Computed values

Ba₄MoO₄(PO₄)₂ [P3̄m1, no. 164], window: 120 400
functional: r2SCAN
strongest Raman line between 120 and 400 cm⁻¹: 304 cm⁻¹
scattering efficiency of the strongest Raman line between 120 and 400 cm⁻¹: 56.3 10⁻⁹ per cm and steradian
scattering efficiency of all the Raman lines between 120 and 400 cm⁻¹, longitudinal ones aside: 125.6 10⁻⁹ per cm and steradian
share of the strongest Raman line between 120 and 400 cm⁻¹ in the spectrum's area: 16 %
highest vibration at Γ, without the longitudinal shift: 1113 cm⁻¹

KMoO₃F [Pnma, no. 62], window: 120 400
functional: PBEsol
strongest Raman line between 120 and 400 cm⁻¹: 200 cm⁻¹
scattering efficiency of the strongest Raman line between 120 and 400 cm⁻¹: 348.4 10⁻⁹ per cm and steradian
scattering efficiency of all the Raman lines between 120 and 400 cm⁻¹, longitudinal ones aside: 842.5 10⁻⁹ per cm and steradian
share of the strongest Raman line between 120 and 400 cm⁻¹ in the spectrum's area: 15 %
highest vibration at Γ, without the longitudinal shift: 972 cm⁻¹

KBiF4 [Pmmn]
functional: r2SCAN
remark: with a line 99% as strong at 179 cm⁻¹
strongest Raman line between 120 and 400 cm⁻¹: 297 cm⁻¹

K₂Nb₄O₁₁ [R3c, no. 161], window: 120 400
functional: r2SCAN
remark: with a line 84% as strong at 151 cm⁻¹
strongest Raman line between 120 and 400 cm⁻¹: 190 cm⁻¹